Calculated properties

Formula	Space group	System	Theory	Remark	Result
Pd3TlH	Pm-3m	-	r²SCAN	doubtful: the average over energy may be far from the value at the Fermi level itself, and can even change the other way	density of states within about 0.4 eV of the Fermi energy 0.123 states/eV per atom
Ta2MoVS8	Pmm2	-	HSE06+D3(BJ)	-	density of states within about 0.4 eV of the Fermi energy 0.153 states/eV per atom; electron spin polarization in an energy window around EF -2.76 %; maximum site-projected spin moment 1.485 μB
Ta4WSe10	-	tantalum-site antimony (site 4 of 4) in a sheet, 1/8 substitution	HISS	-	density of states within about 0.4 eV of the Fermi energy 0.240 states/eV per atom
Au2Sn2Sb	Cmc2_1	tin-site lead (next to 3 Au and 1 Sb), 1/12 substitution	r2SCAN+rVV10	-	density of states within about 0.4 eV of the Fermi energy 0.381 states/eV per atom